First-principles data

Crystal  Space group  System  Method  Remark  Formation energy from the elements [eV per atom]
Ca-Ag-Ga compound Ca3Ag2Ga  P4/mmm, no. 123  -  PET-MAD-S 1.6 (machine-learned potential)  -  -0.36
AgCd2InSe4  I-42m  -  r²SCAN  -  -0.64
NaBeP  P63/mmc  -  MACE-MPA-0 (machine-learned potential)  -  -0.48
Co-Ag-Al compound CoAgAl6  R-3, no. 148  -  HSE  -  0.16
AgInTeSe  P1, no. 1  P1 chemical order, 58% hetero-pairs  HSE  -  -0.48
Ga2Al4Sb3As3  P3m1, no. 156  -  MACE-MPA-0 (machine-learned potential)  -  -0.28
vanadium hafnium tantalum carbide (V3Hf2Ta3C8)  P2/m, no. 10  -  MACE-MPA-0 (machine-learned potential)  -  -0.66
cadmium lead selenide (CdPb4Se5)  I4/mmm, no. 139  -  MACE-MPA-0 (machine-learned potential)  -  -0.54
Sr2Fe2CP2  C2/m, no. 12  -  revTPSS  doubtful: it includes the strain energy of another functional's geometry  -0.62
Hf-Ti-Pt compound Hf4TiPt3  Cmmm, no. 65  -  GAM  -  -0.54
BaLaTi2O6  P4/mmm  -  HSE  doubtful: it includes the strain energy of another functional's geometry  -3.36
Mn-Fe-Au-Pd compound MnFeAu4Pd3  P-1, no. 2  P-1 chemical order, 100% hetero-pairs  PET-OMat-S (machine-learned potential)  -  -0.13
Pb3SiO  Pm-3m  -  revTPSS  -  -0.06
La-Ag-Au compound La2Ag3Au  Pmm2, no. 25  -  SevenNet-0 (machine-learned potential)  -  -0.45
lutetium bismuth sulfide (Lu5BiS4)  Immm, no. 71  -  r²SCAN  -  -1.76
titanium gallium bromide (TiGaBr6)  R-3, no. 148  -  HSE  -  -1.03
Cd2SnS2Te  P3m1, no. 156  -  HSE  doubtful: it includes the strain energy of another functional's geometry  -0.42
strontium copper oxide (SrCu2O3)  Pmmn, no. 59  -  MACE-MPA-0 (machine-learned potential)  -  -1.46
CuSiPS  R3m  -  GGA-PBEsol  -  -0.37
Co-Ni-Ag-Al compound Co2NiAgAl4  Pmm2, no. 25  -  GGA-PBEsol  -  -0.43
C7H5NS5  P-1, no. 2  -  DFT-LDA  doubtful: it includes the strain energy of another functional's geometry  0.06
Al4B3As7  Imm2, no. 44  -  WC  doubtful: it includes the strain energy of another functional's geometry  -0.14
Co6Ag2FeNi  Amm2  -  PET-OMat-S (machine-learned potential)  -  0.15
Y2Ga2Ti2N  I4/mmm  -  r²SCAN  -  0.03
Sn7Ge5C2  Cm, no. 8  -  N12  doubtful: it includes the strain energy of another functional's geometry  0.40
Sc2TaNbN4O2  Pm, no. 6  -  MACE-MPA-0 (machine-learned potential)  -  -1.85
Sc-Ti-Mo-Al compound Sc2Ti2MoAl3  I-4m2, no. 119  -  PET-OMat-S (machine-learned potential)  -  -0.33
Fe6SiC2F6  P-31m, no. 162  -  r2SCAN+rVV10  -  -0.92
yttrium selenide (YSe2)  P42/mnm, no. 136  -  r²SCAN  -  -1.47
SnGe5SeTe5  Cm, no. 8  -  r²SCAN  -  -0.09
NaSeO4  P-1, no. 2  -  optB88-vdW  doubtful: it relaxed to a cell whose proportions differ from the given one's by over 8%  -0.92
cesium mercury thallium telluride (CsHg2TlTe4)  I222, no. 23  -  DFT-LDA  doubtful: it includes the strain energy of another functional's geometry  -0.24